First-principles data

Task: estimate the transition-state theory on rev-vdW-DF2//r2SCAN+rVV10 result for the reaction Mo(CO)6 → MoC6O6(NH2)* (in which the surface's Si-N bond parts, with what it took from the surface in brackets) at a full inhibitor layer of pivalic acid (bound by tBuCOOH + NH2* → C5H9O2* + NH3; 3.4 per nm²), less one molecule per cell, on amorphous Si3N4 with 4.3 NH2 and 4.3 NH per nm² (1.16 nm² cell, gas at 10 Pa) (remark: not checked against measurements; its edge-sharing tetrahedra may be unusually reactive; one patch of a glass that a learned potential made; the product can fall back, so it assumes a further step that takes 1 s; the slab has a lower form; with estimated vibrations).
Answer: log10 of the net turnover frequency in s⁻¹ at 150 °C, neglecting competing reactions -24.2, log10 of the net turnover frequency in s⁻¹ at 250 °C, neglecting competing reactions -21.3 and log10 of the net turnover frequency in s⁻¹ at 350 °C, neglecting competing reactions -20.0

Task: estimate the transition-state theory on optB88-vdW//r2SCAN+rVV10 result for the reaction aniline → NHPh* + H* (by N-H scission, opening one of the surface's Si-O bonds) on α-cristobalite SiO2(101) with 4.9 NH2 per nm² (1.63 nm² cell, gas at 10 Pa) (remark: r2SCAN+rVV10 missed its lab check on sticking probabilities; the product can fall back, so it assumes a further step that takes 1 s; the slab has a lower form; the surface is metastable, as it has a lower form; with estimated vibrations).
Answer: log10 of the net turnover frequency in s⁻¹ at 150 °C, neglecting competing reactions -21.8, log10 of the net turnover frequency in s⁻¹ at 250 °C, neglecting competing reactions -20.4, log10 of the net turnover frequency in s⁻¹ at 350 °C, neglecting competing reactions -19.4 and log10 of the net turnover frequency in s⁻¹ at 450 °C, neglecting competing reactions -18.7

Q: What does transition-state theory on r2SCAN+rVV10 give for the reaction HfCp(NMe2)3 → Hf(C5H5)(NMe2)2* + NMe2* (HfCp(NMe2)3 = (cyclopentadienyl)tris(dimethylamido)hafnium) at a full inhibitor layer of benzaldehyde (bound by benzaldehyde → C7H5O* + ½ H2; 2.5 per nm²), less one molecule per cell, on Ru(0001) (clean surface) (1.57 nm² surface unit cell, gas-phase pressure of 10 Pa) (remark: not checked against measurements; the product can fall back, so it assumes a further step that takes 1 s; with estimated vibrations)?
A: The log10 of the net turnover frequency in s⁻¹ at 150 °C, neglecting competing reactions is -21.3, the log10 of the net turnover frequency in s⁻¹ at 250 °C, neglecting competing reactions is -21.2 and the log10 of the net turnover frequency in s⁻¹ at 350 °C, neglecting competing reactions is -21.0.

Q: What does transition-state theory on optB88-vdW//r2SCAN+rVV10 give for the reaction [C5H7O2]* + MoOCl4 → Cl* + [C5H7O2]MoOCl3* at a full inhibitor layer of acetylacetone (enol) (bound by Hacac + OH* → C5H7O2* + H2O; 3.6 per nm²) on OH-terminated amorphous Al2O3 (7.2 OH nm⁻²) (1.11 nm² surface unit cell, gas-phase pressure of 10 Pa) (remark: not checked against measurements; a higher saddle may lie on the way; a product has no bond to the surface, and might desorb; an unconfirmed saddle; one patch of a glass that a learned potential made; the adsorbed precursor is ionized, so this holds only at about one per cell; the slab has a lower form; with estimated vibrations)?
A: The log10 of the net turnover frequency in s⁻¹ at 250 °C, neglecting competing reactions is -21.4, the log10 of the net turnover frequency in s⁻¹ at 400 °C, neglecting competing reactions is -16.7 and the log10 of the net turnover frequency in s⁻¹ at 550 °C, neglecting competing reactions is -13.7.

Q: What does transition-state theory on ωB97M-V//r2SCAN+rVV10 give for the reaction OH* + CF3C2H4SH → C3H4F3S* + H2O on OH-terminated amorphous HfO2 (6.7 OH nm⁻²) (1.19 nm² surface unit cell, gas-phase pressure of 10 Pa) (remark: r2SCAN+rVV10 missed its lab check on sticking probabilities; one patch of a glass that a learned potential made; the product can fall back, so it assumes a further step that takes 1 s; with estimated vibrations)?
A: The log10 of the net turnover frequency in s⁻¹ at 150 °C, neglecting competing reactions is -3.9, the log10 of the net turnover frequency in s⁻¹ at 250 °C, neglecting competing reactions is -3.5, the log10 of the net turnover frequency in s⁻¹ at 350 °C, neglecting competing reactions is -2.5 and the log10 of the net turnover frequency in s⁻¹ at 450 °C, neglecting competing reactions is -1.8.

Q: What does transition-state theory on optB88-vdW//r2SCAN+rVV10 give for the reaction Hf(NMe2)4 → C8H23HfN4* + H* (by C-H scission; Hf(NMe2)4 = tetrakis(dimethylamido)hafnium) at a full inhibitor layer of 3-hexyne (bound by hexyne → C6H9* + ½ H2; 3.4 per nm²), less one molecule per cell, on W(110) (clean surface) (1.48 nm² surface unit cell, gas-phase pressure of 10 Pa) (remark: not checked against measurements; assumes that the H is carried off; with estimated vibrations)?
A: The log10 of the net turnover frequency in s⁻¹ at 150 °C, neglecting competing reactions is -3.7, the log10 of the net turnover frequency in s⁻¹ at 250 °C, neglecting competing reactions is -4.3 and the log10 of the net turnover frequency in s⁻¹ at 350 °C, neglecting competing reactions is -4.7.